{"formula": "the gas-phase dissociative electron attachment e⁻ + Mg(SH)2 → Mg(SH) + SH⁻", "xc": "CCSD(T)//ωB97X-D3(BJ)", "remark": "not checked against measurements", "thermodynamic energy threshold E_thr at 0 K [eV]": 1.33}
{"formula": "electron attachment to an isolated Al(O2CH)2 molecule with dissociation into neutral Al(O2CH) and the O2CH⁻ anion", "xc": "r²SCAN-D4//ωB97X-D3(BJ)", "remark": "not checked against measurements", "thermodynamic energy threshold E_thr at 0 K [eV]": 0.73}
{"formula": "dissociative electron ionisation of an isolated SiClBrI2 molecule into SiClBrI⁺, atomic iodine and 2 outgoing electrons", "xc": "r²SCAN-D4//ωB97X-D3(BJ)", "remark": "not checked against measurements", "thermodynamic energy threshold E_thr at 0 K [eV]": 10.44}
{"formula": "gas-phase ion-pair formation e⁻ + Rh(MeCp)(C2H4) → Rh(C2H4)⁺ + MeCp⁻ + e⁻", "xc": "r²SCAN-D4//ωB97X-D3(BJ)", "remark": "not checked against measurements", "thermodynamic energy threshold E_thr at 0 K [eV]": 8.94}
{"formula": "the gas-phase dissociative ionization e⁻ + MoCp(allyl)(CO)2 → MoCp(allyl)(CO)⁺ + CO + 2 e⁻", "xc": "r²SCAN-D4//ωB97X-D3(BJ)", "remark": "not checked against measurements", "thermodynamic energy threshold E_thr at 0 K [eV]": 8.61}
{"formula": "the gas-phase ion-pair formation e⁻ + Nb(OH)2 → Nb(OH)⁺ + OH⁻ + e⁻", "xc": "ωB97M-V//ωB97X-D3(BJ)", "remark": "not checked against measurements", "thermodynamic energy threshold E_thr at 0 K [eV]": 10.28}
{"formula": "gas-phase dissociative ionization e⁻ + SiH(NHMe) → Si(NHMe)⁺ + H + 2 e⁻", "xc": "CCSD(T)//ωB97X-D3(BJ)", "remark": "not checked against measurements", "thermodynamic energy threshold E_thr at 0 K [eV]": 9.84}
{"formula": "gas-phase dissociative ionization e⁻ + ZnCp → Zn⁺ + Cp + 2 e⁻", "xc": "r²SCAN-D4//ωB97X-D3(BJ)", "remark": "not checked against measurements", "thermodynamic energy threshold E_thr at 0 K [eV]": 10.20}
{"formula": "gas-phase dissociative ionization e⁻ + Ru(CO)3(CNMe) → Ru(CO)3⁺ + CNMe + 2 e⁻", "case": "CNMe: methyl isocyanide", "xc": "r²SCAN-D4//ωB97X-D3(BJ)", "remark": "not checked against measurements", "thermodynamic energy threshold E_thr at 0 K [eV]": 9.83}
{"formula": "gas-phase dissociative electron attachment e⁻ + AlMe2(SiMe3) → AlMe2⁻ + SiMe3", "xc": "r²SCAN-D4//ωB97X-D3(BJ)", "remark": "not checked against measurements", "thermodynamic energy threshold E_thr at 0 K [eV]": 1.98}
{"formula": "the gas-phase dissociative electron attachment e⁻ + CrO2H(OiPr) → CrO2H⁻ + OiPr", "xc": "PBE0-D3(BJ)//ωB97X-D3(BJ)", "remark": "not checked against measurements; the double hybrid and the other functionals disagree", "thermodynamic energy threshold E_thr at 0 K [eV]": 0.41}
{"formula": "gas-phase dissociative electron attachment e⁻ + SnCl3(OSiMe3) → SnCl3 + OSiMe3⁻", "xc": "ωB97M-V//ωB97X-D3(BJ)", "remark": "not checked against measurements", "thermodynamic energy threshold E_thr at 0 K [eV]": 0.98}
{"formula": "the gas-phase dissociative electron attachment e⁻ + MgCl → Mg + Cl⁻", "xc": "ωB97M-V//ωB97X-D3(BJ)", "remark": "not checked against measurements", "thermodynamic energy threshold E_thr at 0 K [eV]": -0.53}
{"formula": "gas-phase ion-pair formation e⁻ + InCpMe → InMe⁺ + Cp⁻ + e⁻", "xc": "B2GP-PLYP-D3(BJ)//ωB97X-D3(BJ)", "remark": "not checked against measurements", "thermodynamic energy threshold E_thr at 0 K [eV]": 6.74}
{"formula": "gas-phase dissociative ionization e⁻ + EtPO3H2 → CH2P(O)(OH)2⁺ (rearranged) + CH3 + 2 e⁻", "case": "parent molecule: ethylphosphonic acid", "xc": "B2GP-PLYP-D3(BJ)//ωB97X-D3(BJ)", "remark": "not checked against measurements", "thermodynamic energy threshold E_thr at 0 K [eV]": 12.01}
{"formula": "the gas-phase dissociative ionization e⁻ + InCl3 → InCl2⁺ + Cl + 2 e⁻", "xc": "ωB97M-V//ωB97X-D3(BJ)", "remark": "not checked against measurements", "thermodynamic energy threshold E_thr at 0 K [eV]": 11.78}
{"formula": "the gas-phase dissociative ionization e⁻ + ZrCl(NH2)3 → Zr(NH2)3⁺ + Cl + 2 e⁻", "xc": "CCSD(T)//ωB97X-D3(BJ)", "remark": "not checked against measurements", "thermodynamic energy threshold E_thr at 0 K [eV]": 11.03}
{"formula": "the gas-phase ion-pair formation e⁻ + Ga(NCO)2 → Ga(NCO)⁺ + NCO⁻ + e⁻", "xc": "r²SCAN-D4//ωB97X-D3(BJ)", "remark": "not checked against measurements", "thermodynamic energy threshold E_thr at 0 K [eV]": 8.50}
{"formula": "gas-phase dissociative ionization e⁻ + TiH(NHMe)3 → Ti(NHMe)3 + H⁺ + 2 e⁻", "xc": "B2GP-PLYP-D3(BJ)//ωB97X-D3(BJ)", "remark": "not checked against measurements", "thermodynamic energy threshold E_thr at 0 K [eV]": 16.38}
{"formula": "the gas-phase dissociative electron attachment e⁻ + OsOF → OsO⁻ + F", "xc": "r²SCAN-D4//ωB97X-D3(BJ)", "remark": "not checked against measurements", "thermodynamic energy threshold E_thr at 0 K [eV]": 3.10}
{"formula": "the gas-phase dissociative ionization e⁻ + IrH2F → IrH2 + F⁺ + 2 e⁻", "xc": "CCSD(T)//ωB97X-D3(BJ)", "remark": "not checked against measurements", "thermodynamic energy threshold E_thr at 0 K [eV]": 21.33}
{"formula": "I-loss channel forming NbI3⁻ in DEA to gaseous NbI4", "xc": "PBE0-D3(BJ)//ωB97X-D3(BJ)", "remark": "not checked against measurements", "thermodynamic energy threshold E_thr at 0 K [eV]": 0.32}
{"formula": "gas-phase negative ion formation via e⁻ + ReO2Cl3 → ReOCl3 + O⁻", "xc": "r²SCAN-D4//ωB97X-D3(BJ)", "remark": "not checked against measurements", "thermodynamic energy threshold E_thr at 0 K [eV]": 3.44}
{"formula": "dissociative electron ionisation of an isolated GeCl2I molecule into GeCl2⁺, atomic iodine and 2 outgoing electrons", "xc": "ωB97M-V//ωB97X-D3(BJ)", "remark": "not checked against measurements", "thermodynamic energy threshold E_thr at 0 K [eV]": 10.78}
{"formula": "gas-phase ion-pair formation e⁻ + Zr(OMe)2 → Zr(OMe)⁺ + OCH3⁻ + e⁻", "xc": "ωB97M-V//ωB97X-D3(BJ)", "remark": "not checked against measurements; a ground state's spin is unsure; spin-contaminated", "thermodynamic energy threshold E_thr at 0 K [eV]": 9.40}
{"formula": "the gas-phase dissociative ionization e⁻ + GaMe(NH2)2 → GaMe(NH2)⁺ + NH2 + 2 e⁻", "xc": "CCSD(T)//ωB97X-D3(BJ)", "remark": "not checked against measurements", "thermodynamic energy threshold E_thr at 0 K [eV]": 10.26}
{"formula": "the gas-phase ion-pair formation e⁻ + Re(O)H → ReH⁺ + O⁻ + e⁻", "xc": "CCSD(T)//ωB97X-D3(BJ)", "remark": "not checked against measurements; some of this molecule's thresholds have a large triples correction; includes a large, rough spin-orbit shift; a ground state's spin is unsure", "thermodynamic energy threshold E_thr at 0 K [eV]": 12.32}
{"formula": "electron-impact fragmentation of BOF2 gas into the cation BOF⁺ and the atomic anion F⁻", "xc": "B2GP-PLYP-D3(BJ)//ωB97X-D3(BJ)", "remark": "not checked against measurements", "thermodynamic energy threshold E_thr at 0 K [eV]": 12.75}
{"formula": "the gas-phase dissociative electron attachment e⁻ + AcOnBu → CH3CH2CH2CHOC(O)CH3⁻ + H", "case": "parent molecule: butyl acetate", "xc": "ωB97M-V//ωB97X-D3(BJ)", "remark": "not checked against measurements", "thermodynamic energy threshold E_thr at 0 K [eV]": 3.57}
{"formula": "the gas-phase dissociative ionization e⁻ + SnEt3 → SnEt2 + C2H5⁺ + 2 e⁻", "xc": "CCSD(T)//ωB97X-D3(BJ)", "remark": "not checked against measurements", "thermodynamic energy threshold E_thr at 0 K [eV]": 9.63}
{"formula": "gas-phase dissociative electron attachment e⁻ + C5F12 → n-C3F7 + C2F5⁻", "case": "parent molecule: perfluoropentane", "xc": "PBE0-D3(BJ)//ωB97X-D3(BJ)", "remark": "not checked against measurements", "thermodynamic energy threshold E_thr at 0 K [eV]": 1.72}
{"formula": "the gas-phase dissociative ionization e⁻ + HfCp(NH2)3 → Hf(NH2)3⁺ + Cp + 2 e⁻", "xc": "PBE0-D3(BJ)//ωB97X-D3(BJ)", "remark": "not checked against measurements", "thermodynamic energy threshold E_thr at 0 K [eV]": 9.99}